r²SCAN gives Fe2Co2Pd4As3P (Fmm2) a transverse speed of sound in a polycrystal of 2.264 km/s and an elastic Debye temperature of 319.2 K.

r²SCAN gives Y6PbGeC2 (Fm-3m) a transverse speed of sound in a polycrystal of 3.293 km/s and an elastic Debye temperature of 380.6 K.

PET-MAD-S 1.6 (machine-learned potential) gives Li3Lu3Se5S (Cm) a transverse speed of sound in a polycrystal of 2.247 km/s and an elastic Debye temperature of 265.9 K.

GGA-PBEsol predicts that CsZnI3 (C2/m) has a transverse speed of sound in a polycrystal of 0.918 km/s and an elastic Debye temperature of 87.53 K.

PET-MAD-S 1.6 (machine-learned potential) gives Hf2Ti4BiSb (P-1) a transverse speed of sound in a polycrystal of 2.058 km/s and an elastic Debye temperature of 253.2 K.

PET-OMat-S (machine-learned potential) gives Fe2Ni10AsP (I4/mmm) a transverse speed of sound in a polycrystal of 2.961 km/s and an elastic Debye temperature of 434.3 K.

PET-MAD-S 1.6 (machine-learned potential) predicts that Y2Au2ZnHg2 (Cm) has a transverse speed of sound in a polycrystal of 1.490 km/s and an elastic Debye temperature of 179.2 K.

SevenNet-l3i5 (machine-learned potential) predicts that MgAg2SnTe2Se2 (Fmm2) has a transverse speed of sound in a polycrystal of 1.471 km/s and an elastic Debye temperature of 156.6 K.

r²SCAN predicts that LiCdInTeSe2 (P1) has a transverse speed of sound in a polycrystal of 1.693 km/s and an elastic Debye temperature of 183.3 K.

SevenNet-l3i5 (machine-learned potential) predicts that KRb2Ag3O6 (P2/m) has a transverse speed of sound in a polycrystal of 1.847 km/s and an elastic Debye temperature of 233.8 K.

GGA-PBEsol gives BeHg3TeS3 (Amm2) a transverse speed of sound in a polycrystal of 1.649 km/s and an elastic Debye temperature of 190.4 K.

PET-OMat-S (machine-learned potential) predicts that Y3UBi4 (Pm-3m) has a transverse speed of sound in a polycrystal of 1.723 km/s and an elastic Debye temperature of 180.1 K.

GGA-PBEsol predicts that Al2InGaN4 (I-4) has a transverse speed of sound in a polycrystal of 4.293 km/s and an elastic Debye temperature of 625.2 K.

HSEsol predicts that HfZn3Al2Ga (C2/m) has a transverse speed of sound in a polycrystal of 2.946 km/s and an elastic Debye temperature of 372.9 K.

MACE-MPA-0 (machine-learned potential) predicts that Zr3Ti5Co2Ag6 (I4mm) has a transverse speed of sound in a polycrystal of 1.969 km/s and an elastic Debye temperature of 255.6 K.

PET-OMAD-S (machine-learned potential) predicts that HfZr2AlN (Cmcm) has a transverse speed of sound in a polycrystal of 3.115 km/s and an elastic Debye temperature of 401.6 K.